First-principles data

CuGa$_{3}$Pr (space group I4mm, no. 107), face: (1 0 0) by r2SCAN+rVV10 → γ_(100) for the most stable termination 1.10 J m⁻², electron work function ϕ of the (100) facet in its energetically favoured termination 4.07 eV
β1-Ni$_{3}$Si, face: (1 0 0) by r²SCAN → γ_(100) for the most stable termination 2.43 J m⁻², electron work function ϕ of the (100) facet in its energetically favoured termination 4.50 eV
CGa$_{3}$Zr$_{5}$ (space group P6$_{3}$/mcm, no. 193), face: (1 0 0) by r²SCAN → γ_(100) for the most stable termination 1.70 J m⁻², electron work function ϕ of the (100) facet in its energetically favoured termination 4.68 eV
OZn$_{2}$Zr$_{4}$ (space group C2/m, no. 12), face: (1 0 0) by r²SCAN → γ_(100) for the most stable termination 1.43 J m⁻², electron work function ϕ of the (100) facet in its energetically favoured termination 3.85 eV
NaZnGe (space group P21/c), face: (1 0 0) by r²SCAN → γ_(100) for the most stable termination 0.44 J m⁻²
Ti3GaC2 (space group P63/mmc), face: (1 0 0) by r²SCAN → γ_(100) for the most stable termination 2.10 J m⁻²
Sb$_{3}$SiZr$_{5}$ (space group P6$_{3}$/mcm, no. 193), face: (1 0 0) by r2SCAN+rVV10 → γ_(100) for the most stable termination 0.89 J m⁻², electron work function ϕ of the (100) facet in its energetically favoured termination 4.27 eV
BiO$_{2}$Y$_{2}$ (space group I4/mmm, no. 139), face: (1 0 0) by r²SCAN → γ_(100) for the most stable termination 0.84 J m⁻², electron work function ϕ of the (100) facet in its energetically favoured termination 3.51 eV